Simulation summary

Q: What does r2SCAN on r2SCAN+rVV10 geometries give for reacted SnCl4 (split into Sn (on Mo) and 4 × Cl (on Mo)) on bare Mo(110) (coverage 0.89 per nm²) (remark: other products may be lower)?
A: The work function (WF) of the surface with the adsorbed species is 4.54 eV.

Q: What does r2SCAN on r2SCAN+rVV10 geometries give for reacted Co(CO)3(NO) (turned into C3HCoNO4 (with H from the slab, on H and Ru)) on H_fcc/Ru(0001) at θ_H = 1 (adsorbate coverage of 0.99 per nm²) (remark: other products may be lower)?
A: The work function (WF) of the surface with the adsorbed species is 4.77 eV.